Simulation summary

HSE12s gives Y2FeZnC (P4/mmm) (+1.2% uniaxial strain along [110]) a calculated band gap of 0.00 eV.